Calculated properties

WSeTe/Mo0.75W0.25S2 bilayer by r²SCAN+rVV10 → binding energy per unit area 17.9 meV/Å², interlayer distance d 3.66 Å, interface dipole -0.118 eV
film of Pb(100) on RbI(100) by r²SCAN+rVV10 (remark: this method failed a lab check: work of separation) → interfacial work of separation 0.246 J/m2
Na2PtO2(001)/InSb(110) heterointerface by r²SCAN+rVV10 with HSE06 band edges → VBO (Na2PtO2 − InSb) -1.20 eV, CBO (Na2PtO2 − InSb) 1.90 eV
SnSb2Te4/GaSe bilayer by HSE06 with r²SCAN's spin-orbit shift → calculated E_g(GaSe) 2.98 eV, calculated E_g(SnSb2Te4) 0.585 eV
film of SrH2(001) on CaH2(100), coincidence cell 2 by r²SCAN+rVV10 → interfacial work of separation 0.832 J/m2, shortest distance across the interface 2.34 Å, interface dipole -1.43 eV
a-Hf0.6Si0.4O2 on GaN by DFT-r2SCAN (remark: a learned potential made the glass) → insulator mass density ρ 5.67 g/cm3, high-frequency dielectric constant of the insulator 3.05
film of monoclinic HfZrO4(001) [ferroelectric hafnia (100)] on La2O2Se(0001) by r²SCAN+rVV10 → interfacial work of separation 1.69 J/m2, shortest distance across the interface 2.12 Å, interface dipole 1.59 eV
MgAl2Se4(0001)/Ag2O(100) heterointerface by r²SCAN+rVV10 with HSE06 band edges → VBO (MgAl2Se4 − Ag2O) -0.593 eV, CBO (MgAl2Se4 − Ag2O) 0.335 eV
AlGaAs2(100) [zincblende (110)] covered by HoTe(100) by r²SCAN+rVV10 with HSE06 band edges (remark: this method failed a lab check: a barrier's change between two metals on one substrate; 4f levels left out) → n-type Schottky barrier 0.928 eV, p-type Schottky barrier 0.822 eV
film of Zr5Al3C(10-10) on Cu(100) by r²SCAN+rVV10 → interfacial work of separation 3.32 J/m2, shortest distance across the interface 2.31 Å, contact potential difference Φ(Zr5Al3C) − Φ(Cu) 0.0417 eV
film of Ta(100) on Ca3PN(100), coincidence cell 2 by r²SCAN+rVV10 (remark: this method failed a lab check: work of separation) → interfacial work of separation 2.04 J/m2
NaF(100)/P(010) heterointerface by r²SCAN+rVV10 with HSE06 band edges → VBO (NaF − P) -3.91 eV, CBO (NaF − P) 4.53 eV
Ag2BaSnSe4(100)/Rb3AuO(110) heterointerface by r²SCAN+rVV10 with HSE06 band edges → VBO (Ag2BaSnSe4 − Rb3AuO) 0.127 eV, CBO (Ag2BaSnSe4 − Rb3AuO) 0.0269 eV
Ca3WO6(010)/SnO2(100) heterointerface, coincidence cell 2 by r²SCAN+rVV10 with HSE06 band edges → VBO (Ca3WO6 − SnO2) -0.445 eV, CBO (Ca3WO6 − SnO2) 1.32 eV
Pbcn Rh2O3(100) on I41/a SrWO4(001) by r²SCAN+rVV10 → interfacial work of separation 1.92 J/m2, shortest distance across the interface 2.04 Å, interface dipole 0.415 eV
film of Nb(110) on CaPdF6(01-12) by r²SCAN+rVV10 (remark: this method failed a lab check: work of separation) → interfacial work of separation 5.85 J/m2